Calculated properties

gaseous GeH(NHMe2), name: (dimethylamine)hydridogermanium; ωB97M-V//ωB97X-D3(BJ) (remark: not checked against measurements); adiabatic electron affinity (AEA) with the anion as a loose complex of fragments 0.32 eV
gaseous Bi(vinyl)3, name: trivinylbismuth; PBE0-D3(BJ)//ωB97X-D3(BJ) (remark: not checked against measurements; the ion is at best metastable); adiabatic electron affinity EA_ad -0.18 eV; first VDE of the corresponding monoanion 0.66 eV
gaseous PhOMe, name: anisole; CCSD(T)//ωB97X-D3(BJ) (remark: not checked against measurements; the ion is at best metastable); adiabatic electron affinity (AEA) with the anion as a loose complex of fragments -0.35 eV; anion vertical detachment energy (anion consists of loosely bound fragments) 2.49 eV
gaseous SnMe2(NEt2), name: (diethylamido)dimethyltin; ωB97M-V//ωB97X-D3(BJ) (remark: not checked against measurements); adiabatic electron affinity EA_ad 1.71 eV